Simulation summary

- BN, N recoil, hexagonal BN structure, bonded to 3 B, 192-atom cell at 0 K, at r2SCAN+rVV10's lattice, kicked about 3° off [10-10], 57° from pointing at a bonded neighbour, on a line that passes 0.1 Å from the B atom 2.9 Å ahead: r2SCAN molecular dynamics maximum kinetic energy of any atom other than the PKA at a recoil energy of 11.9 eV 2.2 eV, maximum kinetic energy of any atom other than the PKA at a recoil energy of 14.3 eV 2.3 eV, maximum kinetic energy of any atom other than the PKA at a recoil energy of 17.2 eV 2.2 eV, maximum kinetic energy of any atom other than the PKA at a recoil energy of 20.6 eV 1.8 eV, maximum kinetic energy of any atom other than the PKA at a recoil energy of 24.8 eV 2.9 eV, maximum kinetic energy of any atom other than the PKA at a recoil energy of 29.7 eV 3.2 eV
- Si3N4, Si recoil, β-Si3N4 structure, bonded to 4 N, 182-atom cell at 0 K, kicked about 3° off the line of one of its bonds, away from that neighbour, 68° from pointing at a bonded neighbour, 87° from the c axis, on a line that passes 1.4 Å from the N atom 4.8 Å ahead: r2SCAN molecular dynamics maximum kinetic energy of any atom other than the PKA at a recoil energy of 18.8 eV 4.5 eV, maximum kinetic energy of any atom other than the PKA at a recoil energy of 22.6 eV 6.6 eV